Computed values

O vacancy in low-density a-InGaZnO4 (density 5.53 g/cm³), 168-atom model no. 6 | HSE06 (relaxed in HSE06) + transition-state theory with r2SCAN prefactors (remark: a learned potential made the glass; not checked against measurements) | Ea(D) of the defect (q = +2, 100–400 °C): 1.31 eV | log10 of the diffusion pre-exponential factor D0 in cm²/s, charge state +2, 100 to 400 °C: -1.8
O vacancy in amorphous Ga–Zn–O with a cation ratio Ga:Zn of 1:2, 156-atom model no. 7 | r2SCAN + transition-state theory (remark: a learned potential made the glass; not checked against measurements; corrected for the glass's own relaxation) | Ea(D) of the defect (q = +2, 100–400 °C): 1.32 eV | log10 of the diffusion pre-exponential factor D0 in cm²/s, charge state +2, 100 to 400 °C: -0.7
O vacancy in amorphous In–Ga–O with a cation ratio In:Ga of 1:2, 180-atom model no. 8 | HSE06 + transition-state theory with r2SCAN prefactors (remark: a learned potential made the glass; not checked against measurements; corrected for the glass's own relaxation; a lower path may be missing) | Ea(D) of the defect (q = +2, 100–400 °C): 2.08 eV | log10 of the diffusion pre-exponential factor D0 in cm²/s, charge state +2, 100 to 400 °C: 0.1
interstitial H in amorphous Ga-Zn oxide (Ga:Zn = 1:1), 162-atom sample no. 4 | HISS + transition-state theory with r2SCAN prefactors (remark: a learned potential made the glass; the activation energy is too high, to judge by measurements; the highest saddle's energy is only estimated) | Ea(D) of the defect (q = +1, 100–400 °C): 1.57 eV | log10 of the diffusion pre-exponential factor D0 in cm²/s, charge state +1, 100 to 400 °C: -0.9
an O vacancy in amorphous In-Ga-Zn oxide (In:Ga:Zn = 1:4:1), mean over samples | HISS + transition-state theory with r2SCAN prefactors (remark: a learned potential made the glass; not checked against measurements) | Ea(D) of the defect (q = +2, 100–400 °C): 1.76 eV
H at an interstitial site in amorphous In-Ga-Zn oxide (In:Ga:Zn = 5:1:6 at. ratio), 162-atom model no. 2 | DD-PBE0 + transition-state theory with r2SCAN prefactors (remark: a learned potential made the glass; the activation energy is too high, to judge by measurements) | Ea(D) of the defect (q = +1, 100–400 °C): 0.87 eV | log10 of the diffusion pre-exponential factor D0 in cm²/s, charge state +1, 100 to 400 °C: -2.4
hydrogen interstitial (H_i) in amorphous In-Zn oxide with In:Zn = 5:1, 174-atom model no. 7 | DD-PBE0 + transition-state theory with r2SCAN prefactors (remark: a learned potential made the glass; the activation energy is too high, to judge by measurements) | Ea(D) of the defect (q = +1, 100–400 °C): 1.07 eV | log10 of the diffusion pre-exponential factor D0 in cm²/s, charge state +1, 100 to 400 °C: -2.4
O vacancy in amorphous Ga–Zn–O with a cation ratio Ga:Zn of 5:1, 174-atom model no. 7 | DD-PBE0 + transition-state theory with r2SCAN prefactors (remark: a learned potential made the glass; not checked against measurements; the highest saddle's energy is only estimated) | Ea(D) of the defect (q = +2, 100–400 °C): 1.29 eV | log10 of the diffusion pre-exponential factor D0 in cm²/s, charge state +2, 100 to 400 °C: -2.3
O vacancy in amorphous In–Ga–O with a cation ratio In:Ga of 2:1, 180-atom model no. 5 | DD-PBE0 + transition-state theory with r2SCAN prefactors (remark: a learned potential made the glass; not checked against measurements; corrected for the glass's own relaxation) | Ea(D) of the defect (q = +2, 100–400 °C): 1.09 eV | log10 of the diffusion pre-exponential factor D0 in cm²/s, charge state +2, 100 to 400 °C: -2.1
interstitial H in amorphous In-Sn-Zn oxide (In:Sn:Zn = 3:1:2), 145-atom sample no. 1 | HSE06 + transition-state theory with r2SCAN prefactors (remark: a learned potential made the glass; the activation energy is too high, to judge by measurements) | Ea(D) of the defect (q = +1, 100–400 °C): 1.14 eV | log10 of the diffusion pre-exponential factor D0 in cm²/s, charge state +1, 100 to 400 °C: -2.3
interstitial H in amorphous In-Ga-Zn oxide (In:Ga:Zn = 3:1:1), 168-atom sample no. 1 | r2SCAN + transition-state theory (remark: a learned potential made the glass; the activation energy is too high, to judge by measurements) | Ea(D) of the defect (q = +1, 100–400 °C): 1.25 eV | log10 of the diffusion pre-exponential factor D0 in cm²/s, charge state +1, 100 to 400 °C: -1.3
an O vacancy in amorphous In-Ga-Zn oxide (In:Ga:Zn = 1:2:1), 171-atom sample no. 4 | DD-PBE0 + transition-state theory with r2SCAN prefactors (remark: a learned potential made the glass; not checked against measurements; corrected for the glass's own relaxation) | Ea(D) of the defect (q = +2, 100–400 °C): 1.94 eV | log10 of the diffusion pre-exponential factor D0 in cm²/s, charge state +2, 100 to 400 °C: -1.4
hydrogen interstitial (H_i) in amorphous In-Zn oxide with In:Zn = 1:2, 156-atom model no. 3 | HISS + transition-state theory with r2SCAN prefactors (remark: a learned potential made the glass; the activation energy is too high, to judge by measurements; the highest saddle's energy is only estimated) | Ea(D) of the defect (q = +1, 100–400 °C): 1.43 eV | log10 of the diffusion pre-exponential factor D0 in cm²/s, charge state +1, 100 to 400 °C: -0.7
oxygen vacancy in amorphous In–Ga–Zn–O (In:Ga:Zn = 1:1:2), 162-atom model no. 2 | HSE06 (relaxed in HSE06) + transition-state theory with r2SCAN prefactors (remark: a learned potential made the glass; not checked against measurements) | Ea(D) of the defect (q = +2, 100–400 °C): 1.39 eV | log10 of the diffusion pre-exponential factor D0 in cm²/s, charge state +2, 100 to 400 °C: -1.1
oxygen vacancy in amorphous In–Ga–Zn–O (In:Ga:Zn = 2:1:1), mean value over samples | HISS + transition-state theory with r2SCAN prefactors (remark: a learned potential made the glass; not checked against measurements) | Ea(D) of the defect (q = +2, 100–400 °C): 1.38 eV
an O vacancy in amorphous In-Ga-Zn oxide (In:Ga:Zn = 3:2:1), 174-atom sample no. 8 | HISS + transition-state theory with r2SCAN prefactors (remark: a learned potential made the glass; not checked against measurements) | Ea(D) of the defect (q = +2, 100–400 °C): 1.53 eV | log10 of the diffusion pre-exponential factor D0 in cm²/s, charge state +2, 100 to 400 °C: -1.7
oxygen vacancy in amorphous In–Ga–Zn–O (In:Ga:Zn = 3:1:2), mean value over samples | HSE06 + transition-state theory with r2SCAN prefactors (remark: a learned potential made the glass; not checked against measurements) | Ea(D) of the defect (q = +2, 100–400 °C): 1.43 eV
an O vacancy in amorphous In-Ga-Zn oxide (In:Ga:Zn = 2:1:2), 161-atom sample no. 4 | DD-PBE0 + transition-state theory with r2SCAN prefactors (remark: a learned potential made the glass; not checked against measurements; corrected for the glass's own relaxation) | Ea(D) of the defect (q = +2, 100–400 °C): 1.48 eV | log10 of the diffusion pre-exponential factor D0 in cm²/s, charge state +2, 100 to 400 °C: -1.3
hydrogen interstitial (H_i) in amorphous In-Ga oxide with In:Ga = 1:5, 180-atom model no. 4 | HISS + transition-state theory with r2SCAN prefactors (remark: a learned potential made the glass; the activation energy is too high, to judge by measurements) | Ea(D) of the defect (q = +1, 100–400 °C): 1.44 eV | log10 of the diffusion pre-exponential factor D0 in cm²/s, charge state +1, 100 to 400 °C: -1.0
oxygen vacancy in amorphous In–Ga–Zn–O (In:Ga:Zn = 4:1:1), 174-atom model no. 5 | HSE06 (relaxed in HSE06) + transition-state theory with r2SCAN prefactors (remark: a learned potential made the glass; not checked against measurements; the highest saddle's energy is only estimated; a lower path may be missing) | Ea(D) of the defect (q = +2, 100–400 °C): 1.63 eV | log10 of the diffusion pre-exponential factor D0 in cm²/s, charge state +2, 100 to 400 °C: -0.2
an O vacancy in amorphous In-Ga-Zn oxide (In:Ga:Zn = 5:1:3), mean over samples | DD-PBE0 + transition-state theory with r2SCAN prefactors (remark: a learned potential made the glass; not checked against measurements) | Ea(D) of the defect (q = +2, 100–400 °C): 1.40 eV
O vacancy in amorphous In–Zn–O with a cation ratio In:Zn of 1:3, 153-atom model no. 7 | r2SCAN + transition-state theory (remark: a learned potential made the glass; not checked against measurements; corrected for the glass's own relaxation) | Ea(D) of the defect (q = +2, 100–400 °C): 1.14 eV | log10 of the diffusion pre-exponential factor D0 in cm²/s, charge state +2, 100 to 400 °C: -2.3
hydrogen interstitial (H_i) in amorphous In-Zn oxide with In:Zn = 2:1, 168-atom model no. 6 | HISS + transition-state theory with r2SCAN prefactors (remark: a learned potential made the glass; the activation energy is too high, to judge by measurements) | Ea(D) of the defect (q = +1, 100–400 °C): 1.01 eV | log10 of the diffusion pre-exponential factor D0 in cm²/s, charge state +1, 100 to 400 °C: -2.1
an O vacancy in amorphous In-Zn oxide (In:Zn = 1:5), 150-atom sample no. 3 | r2SCAN + transition-state theory (remark: a learned potential made the glass; not checked against measurements; corrected for the glass's own relaxation; a lower path may be missing) | Ea(D) of the defect (q = +2, 100–400 °C): 1.09 eV | log10 of the diffusion pre-exponential factor D0 in cm²/s, charge state +2, 100 to 400 °C: -1.6
O vacancy in amorphous In–Ga–O with a cation ratio In:Ga of 3:1, 180-atom model no. 3 | HSE06 (relaxed in HSE06) + transition-state theory with r2SCAN prefactors (remark: a learned potential made the glass; not checked against measurements) | Ea(D) of the defect (q = +2, 100–400 °C): 1.28 eV | log10 of the diffusion pre-exponential factor D0 in cm²/s, charge state +2, 100 to 400 °C: -1.2
O vacancy in amorphous In–Ga–O with a cation ratio In:Ga of 1:1, 180-atom model no. 2 | HISS + transition-state theory with r2SCAN prefactors (remark: a learned potential made the glass; not checked against measurements; corrected for the glass's own relaxation) | Ea(D) of the defect (q = +2, 100–400 °C): 1.40 eV | log10 of the diffusion pre-exponential factor D0 in cm²/s, charge state +2, 100 to 400 °C: -0.9
oxygen vacancy in amorphous In–Ga–Zn–O (In:Ga:Zn = 4:2:3), 168-atom model no. 4 | HSE06 + transition-state theory with r2SCAN prefactors (remark: a learned potential made the glass; not checked against measurements) | Ea(D) of the defect (q = +2, 100–400 °C): 1.22 eV | log10 of the diffusion pre-exponential factor D0 in cm²/s, charge state +2, 100 to 400 °C: -2.2
H at an interstitial site in amorphous In-Ga-Zn oxide (In:Ga:Zn = 2:2:1 at. ratio), 168-atom model no. 4 | DD-PBE0 + transition-state theory with r2SCAN prefactors (remark: a learned potential made the glass; the activation energy is too high, to judge by measurements) | Ea(D) of the defect (q = +1, 100–400 °C): 1.19 eV | log10 of the diffusion pre-exponential factor D0 in cm²/s, charge state +1, 100 to 400 °C: -2.3
interstitial H in amorphous Ga-Zn oxide (Ga:Zn = 1:5), 150-atom sample no. 5 | DD-PBE0 + transition-state theory with r2SCAN prefactors (remark: a learned potential made the glass; the activation energy is too high, to judge by measurements) | Ea(D) of the defect (q = +1, 100–400 °C): 1.37 eV | log10 of the diffusion pre-exponential factor D0 in cm²/s, charge state +1, 100 to 400 °C: 0.0
H at an interstitial site in amorphous In-Ga-Zn oxide (In:Ga:Zn = 2:3:1 at. ratio), 174-atom model no. 6 | HSE06 (relaxed in HSE06) + transition-state theory with r2SCAN prefactors (remark: a learned potential made the glass; the activation energy is too high, to judge by measurements) | Ea(D) of the defect (q = +1, 100–400 °C): 1.40 eV | log10 of the diffusion pre-exponential factor D0 in cm²/s, charge state +1, 100 to 400 °C: -2.3
oxygen vacancy in amorphous In–Ga–Zn–O (In:Ga:Zn = 1:3:6), 154-atom model no. 1 | HSE06 (relaxed in HSE06) + transition-state theory with r2SCAN prefactors (remark: a learned potential made the glass; not checked against measurements) | Ea(D) of the defect (q = +2, 100–400 °C): 1.66 eV | log10 of the diffusion pre-exponential factor D0 in cm²/s, charge state +2, 100 to 400 °C: -0.4
H at an interstitial site in a-Ga2O3, 180-atom model no. 3 | DD-PBE0 + transition-state theory with r2SCAN prefactors (remark: a learned potential made the glass; the activation energy is too high, to judge by measurements) | Ea(D) of the defect (q = +1, 100–400 °C): 1.27 eV | log10 of the diffusion pre-exponential factor D0 in cm²/s, charge state +1, 100 to 400 °C: -1.4